LaPt2Au3 [P6/mmm]; DFT (r2SCAN); maximum zone-center phonon frequency without the nonanalytic correction: 209 1/cm; wavenumber of the softest optical phonon: 33 1/cm; frequency of La vibrating in phase with its periodic images: 67 1/cm
CrB-type ScSi [Cmcm]; DFT (r2SCAN); maximum zone-center phonon frequency without the nonanalytic correction: 394 1/cm; wavenumber of the softest optical phonon: 195 1/cm; rms vibrational wavenumber: 264 1/cm
rock-salt NiH; DFT (r2SCAN); maximum zone-center phonon frequency without the nonanalytic correction: 543 1/cm; wavenumber of the softest optical phonon: 543 1/cm; frequency of H vibrating in phase with its periodic images: 538 1/cm
Cu2ZnO4 [I41/amd]; DFT (r2SCAN); maximum zone-center phonon frequency without the nonanalytic correction: 696 1/cm; ν (strongest Raman line): 670 1/cm; dS/dΩ of the strongest Raman line with ω > 50 cm⁻¹: 9055.2 10⁻⁹ per cm and steradian; total Raman scattering efficiency above 50 cm⁻¹ (excluding LO modes): 11626.6 10⁻⁹ per cm and steradian; area fraction of the most intense Raman band among all bands above 50 cm⁻¹ (excluding longitudinal modes): 78 %
cubic HgF2; DFT (r2SCAN); maximum zone-center phonon frequency without the nonanalytic correction: 242 1/cm; frequency ω of the phonon with the highest infrared intensity: 190 1/cm; fraction of the total IR intensity in the strongest line: 100 %; maximum IR mode intensity: 675 km/mol per formula unit; volume-normalised total infrared band strength: 15.78 km/mol per Å³
BaCu2As4 [I4/mmm]; DFT (r2SCAN); maximum zone-center phonon frequency without the nonanalytic correction: 262 1/cm; wavenumber of the softest optical phonon: 46 1/cm; frequency of Ba vibrating in phase with its periodic images: 51 1/cm
Rb2CoH5 [Cmcm]; DFT (r2SCAN); maximum zone-center phonon frequency without the nonanalytic correction: 1827 1/cm; frequency ω of the phonon with the highest infrared intensity: 1126 1/cm; fraction of the total IR intensity in the strongest line: 39 %; maximum IR mode intensity: 3440 km/mol per formula unit; volume-normalised total infrared band strength: 69.06 km/mol per Å³
zircon-type NbBO4; DFT (r2SCAN); maximum zone-center phonon frequency without the nonanalytic correction: 986 1/cm; wavenumber of the most intense Raman band in the 120–400 cm⁻¹ region: 239 1/cm; Raman efficiency of the most intense line between 120 and 400 cm⁻¹: 99.1 10⁻⁹ per cm and steradian; total Raman scattering efficiency in the 120–400 cm⁻¹ range (excluding LO modes): 143.9 10⁻⁹ per cm and steradian; integrated intensity of the strongest Raman peak between 120 and 400 cm⁻¹ relative to the whole spectrum: 7 %
anti-K2NiF4-type K4OBr2; r2SCAN+rVV10; maximum zone-center phonon frequency without the nonanalytic correction: 301 1/cm; frequency ω of the phonon with the highest infrared intensity: 301 1/cm; fraction of the total IR intensity in the strongest line: 45 %; maximum IR mode intensity: 597 km/mol per formula unit; volume-normalised total infrared band strength: 6.28 km/mol per Å³
NaTl3Te4 [I422]; r2SCAN+rVV10; maximum zone-center phonon frequency without the nonanalytic correction: 154 1/cm; wavenumber of the softest optical phonon: 28 1/cm; frequency of Na vibrating in phase with its periodic images: 75 1/cm
LaScZn2 [P4/mmm]; DFT (r2SCAN); maximum zone-center phonon frequency without the nonanalytic correction: 195 1/cm; wavenumber of the softest optical phonon: 88 1/cm; frequency of La vibrating in phase with its periodic images: 75 1/cm
YBr3 [P63/mcm]; r2SCAN+rVV10; maximum zone-center phonon frequency without the nonanalytic correction: 266 1/cm; wavenumber of the most intense Raman band in the 120–400 cm⁻¹ region: 178 1/cm; Raman efficiency of the most intense line between 120 and 400 cm⁻¹: 203.1 10⁻⁹ per cm and steradian; total Raman scattering efficiency in the 120–400 cm⁻¹ range (excluding LO modes): 282.9 10⁻⁹ per cm and steradian; integrated intensity of the strongest Raman peak between 120 and 400 cm⁻¹ relative to the whole spectrum: 50 %